Relaxed structures from a DFT study of Ga on As's site near the interface of Al2O3 on In0.5Ga0.5As(110)

They can include metastable forms and reference structures, such as a clean host or a free molecule. Learned potentials proposed many of the starting structures, and made any amorphous part.

A periodic cell (Al60As53Ga31H4In24O90), relaxed in r2SCAN:
262
Lattice="11.849 0 0 0 12.4576 0 0.4713 -0.3127 30.4117" pbc="T T T"
As 1.627 4.152 0.136
As 1.595 8.267 0.17
As 7.334 8.283 0.161
As 1.61 0.016 0.303
As 7.791 4.167 0.428
Ga 3.062 6.226 0.475
Ga 9.041 1.924 0.651
Ga 8.87 6.476 0.653
Ga 8.911 10.046 0.72
Ga 2.704 10.329 0.808
As 7.697 12.303 0.792
Ga 2.739 2.128 0.87
H 8.505 12.313 2.074
In 0.193 4.157 2.351
In 6.028 8.242 2.449
In 0.244 8.25 2.428
In 6.083 4.198 2.492
As 10.408 6.229 2.548
In 0.138 12.389 2.489
As 10.456 2.06 2.627
As 4.424 2.151 2.635
As 4.399 6.197 2.569
As 4.373 10.288 2.596
As 10.415 10.272 2.636
In 5.813 -0.027 2.692
As 1.696 -0.026 4.617
Ga 8.972 2.052 4.649
As 7.63 4.137 4.613
As 1.655 4.15 4.579
Ga 9.003 6.218 4.622
As 1.702 8.249 4.612
As 7.599 8.273 4.57
As 7.569 -0.022 4.668
Ga 3.026 2.089 4.709
Ga 3.089 6.185 4.652
Ga 3.031 10.337 4.681
Ga 8.961 10.347 4.654
In 11.947 -0.013 6.697
As 10.333 2.049 6.716
In 6.027 4.125 6.71
In 11.934 4.131 6.693
As 4.42 6.188 6.719
As 10.33 6.201 6.703
In 6.011 8.271 6.672
In 11.925 8.278 6.674
As 4.419 10.353 6.71
As 10.338 10.373 6.7
In 5.995 -0.013 6.772
As 4.395 2.07 6.779
As 7.627 8.3 8.736
As 1.684 -0.021 8.787
As 7.584 -0.015 8.843
Ga 8.96 2.042 8.791
As 1.626 4.138 8.829
As 7.605 4.118 8.804
Ga 3.039 6.189 8.776
Ga 8.955 6.212 8.772
As 1.675 8.274 8.752
Ga 3.04 10.35 8.763
Ga 8.98 10.376 8.769
Ga 3.014 2.083 8.861
As 4.466 6.232 10.788
As 10.313 6.206 10.832
In 6.057 8.285 10.822
As 4.452 10.359 10.785
As 10.351 10.358 10.821
In 5.96 0.03 10.927
In 11.952 -0.007 10.882
As 10.311 2.042 10.855
In 5.998 4.116 10.893
In 11.95 8.265 10.855
As 4.314 2.099 10.994
In 11.89 4.128 11.014
Ga 1.881 4.1 12.818
Ga 3.108 6.164 12.848
Ga 8.905 10.35 12.819
As 1.76 -0.113 12.936
Ga 8.932 2.018 12.916
Ga 8.969 6.171 12.909
As 7.6 8.24 12.942
As 1.778 8.261 12.874
Ga 3.149 10.309 12.86
As 7.553 -0.027 13.005
As 7.58 4.108 13.007
Ga 3.032 1.985 13.238
As 10.262 10.237 14.829
As 10.466 6.139 14.919
In 11.981 8.297 14.9
As 4.565 10.378 14.884
In 11.866 12.268 14.865
As 10.404 1.941 14.953
As 4.419 6.189 14.961
In 11.961 3.968 15.056
In 6.008 4.093 15.147
In 6.027 8.223 15.053
As 4.527 1.954 15.238
In 6.259 -0.056 15.326
Ga 2.657 6.46 16.653
Ga 3.005 10.295 16.743
As 1.608 -0.092 16.936
Ga 8.961 10.227 16.908
Ga 2.844 2.006 17.033
As 7.963 3.804 16.989
Ga 9.071 5.989 16.985
As 1.373 8.456 17.135
As 7.622 8.039 17.159
As 1.546 4.249 17.257
As 7.865 -0.064 17.425
Ga 9.652 1.742 17.357
H 3.96 10.395 18.002
H 7.241 3.998 18.311
O 3.587 6.62 18.325
O 10.363 9.978 18.279
O 10.881 2.817 18.464
O 3.422 1.425 18.915
O 10.007 5.531 18.855
O 10.49 0.491 19.029
O 5.001 4.045 19.136
Al 11.38 4.441 19.109
Al 11.001 11.34 19.194
Al 2.122 0.123 19.297
Al 3.813 5.267 19.397
Al 3.879 7.83 19.568
Al 7.065 8.417 19.609
O 5.187 9.005 19.567
Al 9.761 9.089 19.711
O 8.065 9.853 19.674
O 0.802 11.171 19.743
O 8.789 7.645 19.881
Al 11.201 1.819 19.979
Al 4.044 2.666 19.997
O 6.28 11.551 20.056
O 2.788 4.066 20.222
Al 9.021 6.008 20.247
O 1.129 1.347 20.286
O 2.312 8.346 20.343
Al 4.871 10.591 20.319
O 3.214 11.261 20.254
O 5.955 2.278 20.414
Al 6.265 3.995 20.391
O 0.72 5.673 20.39
O 7.368 5.369 20.534
O 4.542 6.482 20.516
Al 1.898 10.089 20.538
O 11.306 8.53 20.653
Al 6.326 0.654 20.765
O 10.961 3.592 20.751
O 10.084 10.735 20.751
Al 8.114 11.178 20.754
Al 0.799 7.373 20.881
O 8.059 0.505 21.106
O 6.714 7.926 21.385
Al 1.675 4.592 21.493
Al 5.954 6.302 21.605
O 10.684 1.173 21.691
O 3.567 2.139 21.686
Al 1.879 1.768 21.814
O 5.462 4.481 21.915
O 9.841 5.912 21.872
Al 11.192 9.939 21.964
O 5.25 0.391 22.08
O 4.989 10.164 22.095
Al 9.023 1.386 22.233
O 1.2 9.947 22.154
Al 10.219 4.181 22.253
O 7.769 10.465 22.385
O 1.154 3.185 22.533
Al 6.467 9.234 22.54
O 8.753 3.12 22.608
O 2.639 5.424 22.709
O 0.58 7.051 22.694
O 1.431 0.481 22.972
Al 4.835 1.952 23.008
Al 10.64 7.134 23
Al 11.482 0.404 23.066
O 5.208 6.577 23.172
O 10.432 8.863 23.165
Al 4.765 11.58 23.237
Al 4.338 5.01 23.339
O 11.043 11.224 23.292
O 8.947 0.417 23.715
O 11.139 4.368 23.734
Al 1.974 9.647 23.718
O 2.899 8.163 23.819
O 6.46 1.943 23.896
Al 1.973 6.602 23.911
Al 7.963 11.363 23.943
Al 7.602 3.28 24.112
O 4.286 3.401 24.055
O 3.221 10.871 24.142
O 4.099 0.713 24.165
O 6.142 8.723 24.175
O 6.265 11.662 24.188
Al 0.477 2.98 24.318
O 11.191 1.541 24.377
Al 4.535 7.637 24.4
Al 2.356 0.553 24.502
O 6.937 4.743 24.643
O 10.136 6.704 24.624
Al 10.721 10.017 24.59
O 3.603 6.012 24.909
O 0.701 9.659 24.908
O 8.865 10.244 24.948
O 2.074 2.227 24.97
Al 9.51 1.258 25.237
Al 6.003 0.634 25.286
O 8.829 2.902 25.349
Al 11.241 5.324 25.273
O 0.913 6.388 25.387
Al 3.703 2.784 25.595
O 12.1 3.83 25.875
Al 6.561 8.507 25.895
O 7.728 0.449 25.966
Al 3.337 11.019 25.981
O 2.059 -0.215 26.05
O 7.532 7.009 26.064
O 4.826 8.17 26.122
Al 9.282 7.029 26.157
O 5.026 1.795 26.345
Al 6.86 5.307 26.275
O 4.947 11.47 26.308
O 10.778 10.322 26.358
Al 3.785 5.604 26.644
O 2.997 3.982 26.752
O 10.201 5.641 26.765
O 2.527 9.702 26.824
Al 0.657 9.945 26.765
Al 8.99 10.096 26.78
O 10.094 1.408 26.887
O 7.142 9.817 26.92
O 5.381 5.427 27.066
Al 1.186 6.819 27.137
Al 8.993 3.046 27.154
Al 1.327 3.666 27.281
O 9.458 8.37 27.284
O 2.904 6.958 27.43
O 7.741 4.308 27.472
Al 3.744 8.559 27.517
O 12.15 8.275 27.577
Al 7.931 0.337 27.734
Al 5.768 10.732 27.697
Al 1.764 0.307 27.841
O 0.951 1.964 27.829
O 0.743 5.278 27.953
O 0.5 11.445 27.964
O 9.084 11.46 27.978
Al 4.97 1.209 28.094
O 3.407 0.537 28.243
O 6.292 -0.125 28.306
Al 11.092 1.848 28.253
O 8.039 1.992 28.27
O 10.41 3.501 28.319
Al 10.857 5.206 28.359
O 4.744 9.58 28.478
Al 10.67 8.253 28.626
Al 6.95 3.328 28.845
Al 10.728 11.477 28.796
O 5.427 2.58 29.026
O 10.505 6.606 29.353
O 10.694 0.702 29.51
O 10.581 9.81 29.496
H 4.603 5.92 29.737

A periodic cell (Al60As53Ga31H4In24O90, charge +1, net moment 1 μB), relaxed in r2SCAN:
262
Lattice="11.849 0 0 0 12.4576 0 0.4713 -0.3127 30.4117" pbc="T T T"
As 1.642 4.152 0.149
As 1.616 8.259 0.172
As 7.344 8.279 0.168
As 1.629 0.011 0.301
As 7.803 4.16 0.427
Ga 3.08 6.218 0.48
Ga 9.055 1.917 0.644
Ga 8.881 6.471 0.653
Ga 8.922 10.043 0.722
Ga 2.723 10.324 0.8
As 7.712 12.298 0.796
Ga 2.758 2.125 0.864
H 8.524 12.31 2.076
In 0.209 4.152 2.358
In 0.263 8.245 2.422
In 6.104 4.192 2.489
In 6.045 8.236 2.454
In 0.16 12.383 2.483
As 4.445 2.146 2.634
As 10.476 2.052 2.626
As 4.42 6.19 2.575
As 10.427 6.224 2.55
As 4.394 10.283 2.595
As 10.436 10.267 2.634
In 5.831 12.425 2.688
As 1.722 -0.032 4.616
Ga 8.993 2.045 4.639
As 1.684 4.145 4.588
As 7.655 4.131 4.613
Ga 9.026 6.211 4.619
As 1.727 8.246 4.608
As 7.627 8.267 4.571
Ga 8.985 10.342 4.646
As 7.594 -0.029 4.663
Ga 3.053 2.081 4.702
Ga 3.112 6.183 4.65
Ga 3.059 10.333 4.676
In 0.121 -0.021 6.685
As 10.356 2.042 6.718
In 6.057 4.118 6.703
In 11.946 4.125 6.681
As 4.452 6.184 6.717
As 10.357 6.201 6.71
In 6.045 8.264 6.666
In 11.95 8.278 6.66
As 4.454 10.347 6.709
As 10.359 10.368 6.698
In 6.031 -0.017 6.765
As 4.429 2.06 6.772
As 1.698 8.276 8.743
As 7.654 8.287 8.745
Ga 3.07 10.346 8.75
As 1.707 -0.031 8.778
As 7.62 -0.013 8.842
Ga 8.995 2.046 8.789
Ga 3.058 2.052 8.849
As 1.695 4.132 8.806
As 7.63 4.115 8.812
Ga 3.077 6.208 8.764
Ga 8.987 6.198 8.773
Ga 9.004 10.367 8.762
As 4.477 6.221 10.79
In 6.074 8.28 10.823
In 11.973 8.292 10.837
As 4.472 10.356 10.779
As 10.354 10.36 10.822
In 6.002 0.01 10.92
In 11.976 -0.03 10.864
As 10.35 2.035 10.885
In 6.025 4.111 10.899
In 11.896 4.141 10.878
As 10.342 6.229 10.867
As 4.354 2.081 10.981
Ga 1.907 4.083 12.848
Ga 3.07 6.228 12.809
Ga 8.917 10.346 12.827
Ga 8.954 2.026 12.944
Ga 8.981 6.169 12.939
As 7.609 8.236 12.943
As 1.761 8.297 12.88
Ga 3.182 10.305 12.855
As 1.749 12.307 12.935
As 7.578 -0.022 13.003
As 7.597 4.109 13.012
Ga 3.038 1.911 13.166
As 10.257 10.244 14.841
As 4.381 6.162 14.933
As 10.461 6.153 14.947
In 11.976 8.308 14.923
As 4.575 10.369 14.879
In 11.867 12.267 14.883
As 10.422 1.952 14.97
In 6.018 8.2 15.041
In 11.958 3.995 15.095
In 6.012 4.084 15.14
As 4.499 1.96 15.197
In 6.252 -0.051 15.303
Ga 2.648 6.459 16.662
Ga 3.018 10.301 16.742
As 1.619 -0.094 16.931
Ga 8.937 10.216 16.912
Ga 2.839 2.009 17.031
As 7.955 3.794 16.988
Ga 9.057 5.983 17.011
As 1.384 8.468 17.142
As 7.596 8.029 17.159
As 1.546 4.25 17.27
As 7.853 -0.059 17.401
Ga 9.673 1.724 17.39
H 3.988 10.416 17.984
H 7.213 3.994 18.296
O 3.591 6.621 18.321
O 10.342 9.984 18.276
O 10.883 2.831 18.475
O 3.41 1.434 18.905
O 9.989 5.535 18.858
O 10.486 0.503 19.009
O 4.995 4.049 19.139
Al 11.369 4.456 19.138
Al 10.984 11.344 19.196
Al 2.113 0.126 19.3
Al 3.812 5.272 19.404
Al 3.868 7.835 19.57
Al 7.048 8.425 19.615
O 5.173 9.012 19.564
Al 9.748 9.093 19.713
O 8.052 9.86 19.669
O 0.789 11.176 19.735
O 8.771 7.65 19.869
Al 11.193 1.826 19.99
Al 4.033 2.67 19.997
O 6.269 11.559 20.049
O 2.777 4.074 20.219
O 3.2 11.26 20.242
O 1.12 1.35 20.286
Al 9.003 6.016 20.255
O 2.295 8.346 20.336
Al 4.861 10.599 20.321
O 5.943 2.279 20.415
Al 6.254 3.996 20.402
O 0.699 5.67 20.385
O 7.354 5.372 20.532
O 4.529 6.491 20.521
Al 1.882 10.09 20.534
O 11.292 8.534 20.648
O 10.072 10.742 20.748
Al 6.313 0.656 20.773
O 10.939 3.596 20.762
Al 8.099 11.18 20.761
Al 0.782 7.374 20.882
O 8.049 0.508 21.104
O 6.703 7.931 21.386
Al 1.667 4.595 21.497
Al 5.941 6.307 21.61
O 10.669 1.168 21.685
O 3.555 2.141 21.682
Al 1.869 1.77 21.817
O 5.449 4.487 21.918
O 9.824 5.919 21.874
Al 11.18 9.942 21.966
O 5.231 0.389 22.08
O 4.977 10.166 22.092
Al 9.009 1.388 22.236
O 1.188 9.949 22.151
Al 10.197 4.187 22.263
O 7.758 10.467 22.387
O 1.141 3.188 22.531
Al 6.454 9.237 22.545
O 8.736 3.122 22.611
O 2.629 5.429 22.709
O 0.566 7.049 22.69
O 1.418 0.483 22.972
Al 4.821 1.951 23.012
Al 10.627 7.136 23.006
Al 11.468 0.406 23.066
O 5.197 6.582 23.176
O 10.42 8.865 23.164
Al 4.75 11.579 23.239
Al 4.329 5.014 23.348
O 11.031 11.225 23.292
O 8.936 0.417 23.715
O 11.127 4.375 23.734
Al 1.962 9.648 23.718
O 2.886 8.163 23.819
O 6.445 1.939 23.895
Al 1.961 6.603 23.913
Al 7.951 11.364 23.949
Al 7.582 3.279 24.119
O 4.272 3.401 24.055
O 3.213 10.867 24.141
O 4.083 0.713 24.167
O 6.13 8.727 24.179
O 6.251 11.661 24.187
Al 0.462 2.984 24.317
O 11.176 1.546 24.372
Al 4.522 7.641 24.404
Al 2.341 0.559 24.503
O 10.123 6.707 24.629
Al 10.71 10.019 24.593
O 6.915 4.74 24.65
O 3.593 6.013 24.912
O 0.689 9.661 24.908
O 2.059 2.232 24.971
O 8.855 10.244 24.951
Al 9.496 1.259 25.238
Al 5.986 0.626 25.294
Al 11.228 5.328 25.276
O 8.814 2.902 25.352
O 0.902 6.39 25.388
Al 3.693 2.786 25.596
O 12.084 3.832 25.875
Al 6.55 8.508 25.898
O 2.049 -0.214 26.049
O 7.716 0.444 25.966
Al 3.329 11.02 25.979
O 7.52 7.009 26.068
O 4.814 8.174 26.125
Al 9.27 7.031 26.163
O 5.016 1.798 26.348
Al 6.847 5.308 26.281
O 4.938 11.478 26.308
O 10.768 10.322 26.363
Al 3.776 5.606 26.648
O 2.987 3.984 26.752
O 10.191 5.645 26.77
O 2.517 9.705 26.824
Al 0.649 9.946 26.766
Al 8.98 10.097 26.784
O 10.084 1.407 26.887
O 7.131 9.819 26.924
O 5.37 5.432 27.077
Al 1.177 6.818 27.139
Al 8.981 3.047 27.156
Al 1.317 3.667 27.272
O 9.447 8.371 27.29
O 2.894 6.96 27.434
O 7.73 4.309 27.478
Al 3.733 8.562 27.52
O 12.143 8.276 27.581
Al 7.92 0.337 27.734
Al 5.757 10.735 27.699
Al 1.756 0.311 27.834
O 0.943 1.969 27.829
O 0.736 5.275 27.954
O 0.492 11.451 27.966
O 9.075 11.461 27.984
Al 4.96 1.213 28.097
O 3.396 0.543 28.245
Al 11.083 1.85 28.25
O 6.281 -0.123 28.309
O 8.03 1.991 28.271
O 10.4 3.501 28.32
Al 10.851 5.205 28.36
O 4.73 9.586 28.482
Al 10.663 8.253 28.626
Al 6.941 3.327 28.849
Al 10.72 11.478 28.794
O 5.419 2.578 29.039
O 10.504 6.605 29.359
O 10.691 0.706 29.513
O 10.58 9.81 29.499
H 4.628 5.91 29.75

A periodic cell (Al60As53Ga31H4In24O90, charge +2), relaxed in r2SCAN:
262
Lattice="11.849 0 0 0 12.4576 0 0.4713 -0.3127 30.4117" pbc="T T T"
As 1.644 4.155 0.132
As 1.61 8.259 0.162
As 7.332 8.28 0.157
As 1.626 0.015 0.293
As 7.797 4.162 0.423
Ga 3.076 6.223 0.467
Ga 9.047 1.918 0.635
Ga 8.87 6.475 0.646
Ga 8.909 10.042 0.716
Ga 2.758 2.129 0.848
Ga 2.721 10.326 0.776
As 7.706 12.299 0.791
H 8.52 12.312 2.069
In 0.199 4.153 2.33
In 0.256 8.246 2.405
In 6.034 8.238 2.436
In 6.098 4.191 2.474
As 10.421 6.226 2.539
In 0.15 12.382 2.464
As 4.44 2.147 2.626
As 10.471 2.054 2.615
As 4.416 6.19 2.564
As 4.387 10.285 2.579
As 10.429 10.267 2.626
In 5.823 12.426 2.67
As 1.711 -0.032 4.6
As 7.59 -0.029 4.647
Ga 8.988 2.044 4.622
As 1.679 4.145 4.559
As 7.651 4.129 4.598
Ga 3.106 6.182 4.631
Ga 9.019 6.21 4.599
As 1.728 8.248 4.59
As 7.622 8.266 4.552
Ga 8.977 10.34 4.631
Ga 3.042 2.079 4.684
Ga 3.051 10.34 4.652
In 11.941 4.12 6.643
In 6.029 8.269 6.63
In 11.941 8.271 6.625
In 0.114 -0.03 6.666
In 6.034 -0.012 6.744
As 10.358 2.037 6.701
In 6.05 4.109 6.677
As 4.452 6.18 6.702
As 10.351 6.194 6.69
As 4.453 10.354 6.686
As 10.353 10.357 6.687
As 4.422 2.057 6.759
Ga 3.031 6.194 8.706
Ga 8.97 6.202 8.739
As 1.698 8.277 8.711
As 7.637 8.279 8.712
Ga 3.078 10.342 8.722
Ga 9.004 10.361 8.749
As 1.71 -0.043 8.759
As 7.646 -0.013 8.813
Ga 3.055 2.038 8.832
Ga 9.015 2.055 8.776
As 1.685 4.115 8.763
As 7.631 4.109 8.784
As 4.457 6.133 10.749
In 11.993 -0.025 10.845
As 10.312 6.241 10.83
In 6.073 8.246 10.804
In 11.952 8.287 10.772
As 4.479 10.324 10.756
As 10.361 10.367 10.814
In 6.037 -0.031 10.883
As 10.403 2.068 10.869
In 6.062 4.042 10.886
In 11.932 4.231 10.864
As 4.393 2.022 10.954
Ga 3.332 6.544 12.827
Ga 3.201 10.316 12.831
Ga 8.928 10.335 12.817
As 1.78 -0.131 12.922
Ga 8.998 2.011 12.915
Ga 1.658 3.687 12.89
Ga 8.993 6.17 12.927
As 7.606 8.22 12.93
As 1.704 8.312 12.866
As 7.604 -0.029 12.979
As 7.636 4.094 12.986
Ga 3.229 1.859 13.197
As 10.27 10.251 14.834
As 4.583 10.344 14.861
In 11.9 12.264 14.879
As 10.453 1.953 14.959
As 4.366 6.076 14.964
As 10.419 6.177 14.978
In 6.025 8.175 15.035
In 11.962 8.303 14.959
In 6.089 4.019 15.115
In 11.914 4.058 15.19
In 6.3 -0.098 15.285
As 4.572 1.913 15.259
Ga 2.619 6.453 16.7
Ga 3.043 10.31 16.739
As 1.638 -0.095 16.933
Ga 8.956 10.195 16.915
As 7.982 3.781 17.002
Ga 9.039 5.986 17.05
Ga 2.854 2.004 17.051
As 1.4 8.485 17.15
As 7.577 8.024 17.175
As 1.558 4.246 17.308
As 7.894 -0.072 17.381
Ga 9.722 1.714 17.422
H 4.027 10.418 17.964
H 7.173 3.957 18.27
O 3.607 6.622 18.325
O 10.347 9.976 18.283
O 10.909 2.839 18.492
O 3.41 1.44 18.913
O 9.988 5.54 18.874
O 10.5 0.51 19.006
O 5.005 4.05 19.151
Al 11.369 4.467 19.181
Al 10.982 11.342 19.208
Al 2.114 0.124 19.314
Al 3.826 5.277 19.421
Al 3.87 7.839 19.583
Al 7.041 8.434 19.635
O 5.173 9.019 19.573
Al 9.747 9.091 19.725
O 8.052 9.866 19.674
O 0.791 11.176 19.732
O 8.762 7.651 19.863
Al 11.199 1.829 20.014
Al 4.036 2.673 20.013
O 6.27 11.57 20.044
O 2.784 4.082 20.228
O 3.2 11.254 20.236
O 1.123 1.349 20.297
Al 8.998 6.022 20.272
O 2.289 8.342 20.335
Al 4.865 10.607 20.336
O 5.942 2.279 20.429
Al 6.256 3.995 20.427
O 0.69 5.661 20.394
O 7.353 5.372 20.54
O 4.534 6.499 20.531
Al 1.879 10.088 20.541
O 11.289 8.531 20.652
Al 6.311 0.657 20.794
O 10.921 3.593 20.779
O 10.075 10.743 20.752
Al 8.098 11.18 20.776
Al 0.777 7.37 20.897
O 8.05 0.509 21.11
O 6.705 7.935 21.399
Al 1.674 4.594 21.513
Al 5.94 6.31 21.628
O 10.666 1.161 21.692
O 3.552 2.143 21.692
Al 1.867 1.768 21.834
O 5.448 4.493 21.932
O 9.819 5.922 21.886
Al 11.178 9.941 21.98
O 5.216 0.382 22.086
O 4.976 10.166 22.099
Al 9.006 1.389 22.248
O 1.186 9.947 22.156
Al 10.185 4.189 22.283
O 7.756 10.468 22.397
O 1.136 3.189 22.536
O 8.727 3.122 22.621
Al 6.452 9.239 22.563
O 2.633 5.431 22.72
O 0.563 7.045 22.698
O 1.412 0.48 22.982
Al 4.812 1.947 23.027
Al 10.625 7.134 23.023
Al 11.463 0.403 23.08
O 5.194 6.588 23.189
O 10.415 8.863 23.17
O 11.026 11.222 23.3
Al 4.741 11.575 23.254
Al 4.332 5.016 23.37
O 8.934 0.415 23.723
O 11.123 4.376 23.747
Al 1.956 9.646 23.729
O 2.881 8.162 23.829
O 6.439 1.932 23.9
Al 1.961 6.601 23.927
Al 7.946 11.366 23.966
Al 7.57 3.276 24.131
O 4.266 3.398 24.064
O 4.076 0.708 24.177
O 6.124 8.73 24.193
O 3.208 10.863 24.151
O 6.245 11.658 24.193
Al 0.457 2.984 24.332
O 11.169 1.548 24.379
Al 4.517 7.645 24.419
Al 2.334 0.558 24.516
O 10.119 6.706 24.642
Al 10.702 10.016 24.604
O 6.894 4.736 24.657
O 3.592 6.012 24.924
O 0.68 9.658 24.915
O 2.054 2.232 24.978
O 8.849 10.239 24.96
Al 9.489 1.259 25.247
Al 5.978 0.62 25.305
Al 11.224 5.327 25.291
O 8.805 2.902 25.359
O 0.898 6.389 25.398
Al 3.687 2.787 25.608
O 12.079 3.831 25.888
Al 6.544 8.507 25.913
O 7.712 0.437 25.97
Al 3.323 11.019 25.991
O 2.042 -0.217 26.058
O 7.512 7.007 26.074
O 4.809 8.176 26.14
Al 9.262 7.029 26.174
Al 6.838 5.308 26.289
O 4.933 11.477 26.316
O 5.013 1.797 26.356
O 10.761 10.322 26.373
Al 3.771 5.605 26.663
O 2.982 3.984 26.763
O 10.183 5.642 26.78
O 2.51 9.704 26.833
Al 0.642 9.945 26.775
Al 8.972 10.096 26.795
O 10.077 1.408 26.895
O 7.124 9.819 26.937
O 5.365 5.429 27.092
Al 1.171 6.819 27.149
Al 8.975 3.048 27.164
Al 1.313 3.668 27.289
O 9.44 8.37 27.299
O 2.889 6.96 27.445
O 7.724 4.31 27.484
Al 3.725 8.562 27.533
O 12.136 8.276 27.588
Al 7.914 0.336 27.74
Al 5.75 10.735 27.711
Al 1.75 0.31 27.844
O 0.938 1.967 27.838
O 0.729 5.277 27.965
O 0.486 11.45 27.974
O 9.068 11.461 27.992
Al 4.956 1.212 28.105
O 6.275 -0.122 28.317
O 3.391 0.542 28.251
Al 11.079 1.85 28.255
O 8.018 1.992 28.274
O 10.393 3.5 28.331
Al 10.844 5.204 28.369
O 4.718 9.591 28.498
Al 10.657 8.253 28.632
Al 6.929 3.328 28.85
Al 10.713 11.479 28.798
O 5.408 2.577 29.051
O 10.497 6.605 29.367
O 10.683 0.708 29.52
O 10.573 9.811 29.505
H 4.63 5.92 29.744
